First-principles data

Ni3CuZn4 (space group P4/mmm), (001)-oriented surface
functional: RPBE
remark: relaxed again to a volume 8% larger than its try's
H adsorption energy (RPBE): 0.07 eV
DFT-RPBE CH3 adsorption energy: 0.97 eV
difference in adsorption energy (H minus CH3) calculated with the RPBE functional: -0.90 eV

Fe3Pt (space group P4/mmm), (104) surface, slab: large
functional: RPBE
H adsorption energy (RPBE): -0.57 eV
N adsorption energy (RPBE): -0.58 eV
DFT-RPBE ΔΔE_ads(H − N): 0.01 eV

Ir4GaGe3 (space group Pm), (011)-oriented surface
functional: RPBE
H adsorption energy (RPBE): -0.47 eV
DFT-RPBE OH adsorption energy: -0.09 eV
difference in adsorption energy (H minus OH) calculated with the RPBE functional: -0.38 eV

NbGaSi (space group Fdd2), (110)-oriented surface
functional: RPBE
H adsorption energy (RPBE): -0.20 eV

LaPb7 (space group P4/mmm), (001) surface
functional: RPBE
H adsorption energy (RPBE): 0.65 eV
DFT-RPBE CO adsorption energy: -0.01 eV
difference in adsorption energy (H minus CO) calculated with the RPBE functional: 0.66 eV

Zr2Ni3Pd6Sn (space group P63/mmc), slab: large
functional: RPBE
H adsorption energy (RPBE): -0.73 eV
DFT-RPBE CO adsorption energy: -1.87 eV
difference in adsorption energy (H minus CO) calculated with the RPBE functional: 1.13 eV

Fe2Co3NiCuTe (space group R-3m), (0001)-oriented surface, slab: large
functional: RPBE
H adsorption energy (RPBE): 0.66 eV
DFT-RPBE CO adsorption energy: -0.01 eV
difference in adsorption energy (H minus CO) calculated with the RPBE functional: 0.67 eV